DFT results

amorphous WO3 with 4.1 OH per nm² (a model of tungsten's native oxide), carrying the product of O-H* + Mo(cht)(CO)3 → O-Mo(CO)3(cht·H)*, reaction Mo(CO)3(cht·H)* + H2 → MoH(CO)3(cht·H)* + H* (with that H on an atom that held the fragment), 1.46 nm² cell by optB88-vdW//r2SCAN+rVV10 (remark: not checked against measurements; a product has no bond to the surface, and might desorb; one patch of a glass that a learned potential made; other bonds change too; the precursor's own reaction is doubtful) → reaction energy with the products still adsorbed, referenced to the separated reactants 0.15 eV
amorphous SiO2 with 4.1 OH per nm², reaction Ru(tmm)(CO)3 → Ru(tmm)(CO)2* + CO (Ru(tmm)(CO)3 = tricarbonyl(trimethylenemethane)ruthenium) at a full inhibitor layer of phenol (bound by phenol + OH* → C6H5O* + H2O; 4.1 per nm²), less one molecule per cell,, 1.45 nm² cell by optB88-vdW//r2SCAN+rVV10 (remark: not checked against measurements; a product has no bond to the surface, and might desorb; one patch of a glass that a learned potential made; the slab has a lower form) → reaction energy with the products still adsorbed, referenced to the separated reactants 1.31 eV, ΔE_rxn (separated reactants → separated products) 1.71 eV
amorphous HfO2 with 6.7 OH per nm², reaction [C6H5FN]* + HfCl4 → Cl* + [C6H5FN]HfCl3 at a full inhibitor layer of FC6H4NH2 (bound by FC6H4NH2 + OH* → C6H5NF* + H2O; 3.3 per nm²), 1.19 nm² cell by ωB97M-V//r2SCAN+rVV10 (remark: not checked against measurements; one patch of a glass that a learned potential made) → ΔE_rxn (separated reactants → separated products) 0.06 eV
Co native oxide surface model: wurtzite CoO(0001), 5.7 OH/nm², all bridging, reaction [C4H9O3P]H* + HfCl4 → [C4H9O3P]HfCl3* + HCl at a full inhibitor layer of butylphosphonic acid (bound by BuPO3H2 → PC4H10O3* + H*; 2.8 per nm²), 1.40 nm² cell by HSE06-D3(BJ)//r2SCAN+rVV10 (remark: not checked against measurements; a chelated product may be lower) → reaction energy with the products still adsorbed, referenced to the separated reactants -1.75 eV, ΔE_rxn (separated reactants → separated products) -1.26 eV
clean Ru(0001) surface, reaction MoOCl4 → MoOCl3* + Cl*, 1.01 nm² cell by rev-vdW-DF2//r2SCAN+rVV10 (remark: not checked against measurements) → reaction energy with the products still adsorbed, referenced to the separated reactants -4.95 eV
clean (100)-oriented TiN surface, reaction GaCl3 → GaCl2* + Cl* at a full inhibitor layer of aniline (bound by aniline → C6H6N* + ½ H2; 4.5 per nm²), 1.78 nm² cell by r2SCAN+rVV10 (remark: not checked against measurements; other bonds change too) → reaction energy with the products still adsorbed, referenced to the separated reactants -0.37 eV
bare W(110), reaction MoO2(acac)2 → MoO(acac)2* + O* (MoO2(acac)2 = bis(acetylacetonato)dioxomolybdenum) at a full inhibitor layer of acetic acid (bound by AcOH → C2H3O2* + ½ H2; 7.4 per nm²), less one molecule per cell,, 1.48 nm² cell by r2SCAN+rVV10 (remark: not checked against measurements; the inhibitors move aside, over an unknown barrier) → reaction energy with the products still adsorbed, referenced to the separated reactants -1.14 eV
non-crystalline Si₃N₄ with 4.3 surface NH₂ and 4.3 surface NH per square nanometer, reaction N-H* + MoO2Cl2 → N-MoO2Cl* + HCl at a full inhibitor layer of octylphosphonic acid (bound by OctPO3H2 + NH2* → PC8H18O3* + NH3; 4.3 per nm²), less one molecule per cell,, 1.16 nm² cell by optB88-vdW//r2SCAN+rVV10 (remark: not checked against measurements; its edge-sharing tetrahedra may be unusually reactive; one patch of a glass that a learned potential made; the reference layer relaxed to a lower form; the slab has a lower form) → reaction energy with the products still adsorbed, referenced to the separated reactants 0.26 eV
H/4H-SiC(0001) (one H on every first-layer Si), reaction Si-H* + MoCl5 → Si-Cl* + MoHCl4, 0.98 nm² cell by r2SCAN+rVV10 (remark: not checked against measurements; on the hexagonally stacked one of this polytype's two terraces) → reaction energy with the products still adsorbed, referenced to the separated reactants -0.70 eV, ΔE_rxn (separated reactants → separated products) -0.32 eV, byproduct desorption energy, E_des 0.38 eV
amorphous Al₂O₃ with 7.2 OH/nm², reaction SiCl4 → SiCl3* + Cl* (with one of the surface's OH pulled off it and onto the Si in the product's settled form, so that the unit has no bond to the surface), 1.11 nm² cell by optB88-vdW//r2SCAN+rVV10 (remark: not checked against measurements; a product has no bond to the surface, and might desorb; one patch of a glass that a learned potential made; other bonds change too; the slab has a lower form) → reaction energy to the adsorbed products relative to the separated reactants (annealed surface) -1.09 eV
Cu2O(100) with 5.6 bridging OH per nm² (a model of copper's native oxide), carrying the product of O-H* + Mo(MeCp)(CO)2(NO) → O-Mo(CO)2(NO)* + MeCpH, reaction Mo(CO)2(NO)* + H2 → Mo(CO)(NO)(H2)* + CO, 1.43 nm² cell by optB88-vdW//r2SCAN+rVV10 (remark: not checked against measurements; the reference surface relaxed to a lower form; the surface rearranged as it relaxed) → reaction energy with the products still adsorbed, referenced to the separated reactants 1.12 eV, ΔE_rxn (separated reactants → separated products) 1.38 eV, byproduct desorption energy, E_des 0.26 eV
clean Mo(110) surface, reaction Si(OH)(OtBu)3 → Si(OtBu)3* + OH* (Si(OH)(OtBu)3 = tris(tert-butoxy)(hydroxy)silane) at a full inhibitor layer of aniline (bound by aniline → C6H6N* + ½ H2; 2.6 per nm²), 1.54 nm² cell by optB88-vdW//r2SCAN+rVV10 (remark: not checked against measurements; a product has no bond to the surface, and might desorb; other bonds change too; the inhibitors move aside, over an unknown barrier) → reaction energy with the products still adsorbed, referenced to the separated reactants 0.47 eV
amorphous MoO₃ with 4.1 OH/nm² (model of the native oxide on Mo), reaction [C5H4N]H* + MoCl5 → [C5H4N]MoCl4* + HCl at a full inhibitor layer of pyridine (bound by pyridine → C5H4N* + H*; 2.0 per nm²), 1.46 nm² cell by optB88-vdW//r2SCAN+rVV10 (remark: not checked against measurements; may be too low, as electrons probably enter the slab's coarsely sampled conduction band; one patch of a glass that a learned potential made) → ΔE_rxn (separated reactants → separated products) -1.80 eV
hydroxylated wurtzite ZnO(0001) (5.6 bridging OH/nm²), reaction [C6H6N]* + MoO2Cl2 → Cl* + [C6H6N]MoO2Cl at a full inhibitor layer of aniline (bound by aniline + OH* → C6H6N* + H2O; 4.9 per nm²), less one molecule per cell,, 1.44 nm² cell by optB88-vdW//r2SCAN+rVV10 (remark: not checked against measurements; the polar slab has an unscreened field) → reaction energy with the products still adsorbed, referenced to the separated reactants -0.52 eV, ΔE_rxn (separated reactants → separated products) 0.20 eV
bare CoSi2(111), ending in a Si-Co-Si trilayer, reaction MoCl5 → MoCl4* + Cl*, 1.10 nm² cell by optB88-vdW//r2SCAN+rVV10 (remark: not checked against measurements) → reaction energy with the products still adsorbed, referenced to the separated reactants -2.56 eV
GaN(0001) with 75% of the surface Ga atoms bearing OH and 25% bearing H₂O, reaction O-H* + MoO2Cl2 → O-MoO2Cl* + HCl, 1.05 nm² cell by ωB97M-V//r2SCAN+rVV10 (remark: not checked against measurements; other bonds change too; the polar slab has an unscreened field; the slab has a lower form) → reaction energy with the products still adsorbed, referenced to the separated reactants -0.58 eV, ΔE_rxn (separated reactants → separated products) -0.19 eV, byproduct desorption energy, E_des 0.38 eV
clean Cu(111) surface, reaction Mo(PhEt)2 → Mo(PhEt)* + PhEt* (Mo(PhEt)2 = bis(ethylbenzene)molybdenum), 1.48 nm² cell by r2SCAN+rVV10 (remark: not checked against measurements; a structure isn't fully relaxed) → reaction energy with the products still adsorbed, referenced to the separated reactants -1.61 eV